A Si-site vacancy next to a P-for-Si substitution in alpha-quartz silica (charge 0, spin 1/2, about C1 symmetry, nucleus: O with 1 O at 1.33 Å, part of the defect and with the most spin) was studied in DFT-HSE06, where its ¹⁷O HFC principal value Aii (lowest in magnitude) equals 75.9 MHz, its oxygen-17 hyperfine interaction tensor eigenvalue with the middle absolute value equals 77.5 MHz, its principal component of A(¹⁷O) with the largest absolute value equals -290 MHz and its core-polarization contribution to the ¹⁷O isotropic hyperfine coupling constant equals 102 MHz. Within DFT-HSE06, a Mo-for-Hf substitution in monoclinic hafnium oxide (charge -3, spin 1/2, about C1 symmetry, nucleus: O with 2 Hf at 1.95 to 1.99 Å and 1 Mo at 2.04 Å, 2.04 Å from the atom with the most spin) (remark: this charge is never the stable one) is found to have a ¹⁷O HFC principal value Aii (lowest in magnitude) of 2.67 MHz, an oxygen-17 hyperfine interaction tensor eigenvalue with the middle absolute value of 7.52 MHz, a principal component of A(¹⁷O) with the largest absolute value of -18.8 MHz and a core-polarization contribution to the ¹⁷O isotropic hyperfine coupling constant of 5.22 MHz.